Simulation summary

compound, symmetry, case, functional, remark, result
monoclinic HfO2, P21/c, "point defect C_{i}, net magnetization 0 μB (q = 0), 1 μB (q = -1), metastable geometry for q = 0", HISS, "a lower electronic state was found; one charge is never the lowest (negative U); the host also self-traps holes; from an extrapolated curve; such barriers missed their lab check, and real ones can be far lower", "E_b,p (classical, CC diagram, q = -1 before capture) 1.45 eV"
4H-SiC, -, "point defect Pd_{Si}, at the h site of Si, total magnetic moment 0 μ_B for q = +2 and 1 μ_B for q = +1", r2SCAN, "such barriers missed their lab check, and real ones can be far lower", "E_b,p (classical, CC diagram, q = +1 before capture) 0.01 eV; Marcus-theory energy barrier to hole capture, initial charge +1 0.01 eV"
β-Si3N4, -, "point defect Au_{Si}, net magnetization 0 μB (q = -1), 1 μB (q = -2), metastable geometry for q = -1", r2SCAN, "a lower electronic state was found; from an extrapolated curve; such barriers missed their lab check, and real ones can be far lower", "E_b,p (classical, CC diagram, q = -2 before capture) 0.63 eV"
Si, -, "Au_{Si}–Al_{Si} center, total magnetic moment 1 μB for q = -1 and 0 μB for q = -2", HSE06, "such barriers missed their lab check, and real ones can be far lower", "classical barrier for electron capture at charge state -1 (configuration-coordinate diagram) 0.00 eV; ΔE_b for e⁻ capture (Marcus), initial charge state -1 0.00 eV; Marcus-theory energy barrier to hole capture, initial charge -2 1.38 eV"
alpha-quartz SiO2, -, "point defect Na_{i}, net magnetization 1 μB (q = 0), 0 μB (q = -1), metastable geometry for q = 0", HSE06, "one charge is never the lowest (negative U); such barriers missed their lab check, and real ones can be far lower", "classical barrier for electron capture at charge state 0 (configuration-coordinate diagram) 0.00 eV; ΔE_b for e⁻ capture (Marcus), initial charge state 0 0.00 eV; Marcus-theory energy barrier to hole capture, initial charge -1 0.78 eV"
wurtzite GaN, P63mc, "Hg on Ga's site, net spin 1 μB at charge 0 and 0 μB at charge -1", DD-r²SCAN, "from an extrapolated curve; such barriers missed their lab check, and real ones can be far lower", "E_b,p (classical, CC diagram, q = -1 before capture) 0.25 eV"